Computed values

Q: What does DFT (LDA) give for ordered GaP0.5As0.5 in P-4m2?
A: The average volume per atom is 20.9 Å3/atom.

Q: What does DFT (LDA) give for CuAu-type In0.5Ga0.5P?
A: The G_VRH is 42.67 GPa, the Hill Young's modulus EH is 108.5 GPa, the single-crystal elastic constant C11 is 143.4 GPa, the single-crystal elastic constant C12 is 32.76 GPa and the single-crystal elastic constant C13 is 60.11 GPa.

Task: estimate the HSE06@PBE result for SnPbO2 in Cmc21.
Answer: computed band gap Eg 2.24 eV

Q: What does DFT-PBE give for PdNiGeSi in Pmn21 (+3% biaxial strain parallel to (001))?
A: The unit-cell parameter a is 3.581 Å, the cell parameter along the b axis is 5.702 Å, the lattice parameter c is 5.833 Å, the density is 7.414 g/cm3, the average nearest-neighbor distance is 2.407 Å and the smallest first-neighbour distance of palladium is 2.364 Å.

Task: estimate the DFT-PBE result for BaPbZr2O6 in P4/mmm (+1% biaxial strain parallel to (001)).
Answer: strain energy Es 2.822 meV atom⁻¹ and mean in-plane stress (negative in compression) 3.099 GPa

Q: What does GW (G₀W₀@PBEsol) give for B3 AlSb (+0.8% [110] uniaxial strain)?
A: The computed band gap Eg is 1.63 eV.
When unstrained AlSb (F-43m) is measured, the band gap is 1.6 eV (300 K).

Task: estimate the MS2 result for K2WCl6 in Fm-3m (+1% biaxial strain parallel to (001)).
Answer: density of states within about 0.2 eV of the Fermi energy 1.189 states/eV per atom

Task: estimate the DFT-PBE result for NiFe in Pm-3m (under an applied pressure of 2.5 GPa) (remark: without LO-TO splitting).
Answer: maximum zone-center phonon frequency (no LO-TO splitting) 215 cm^-1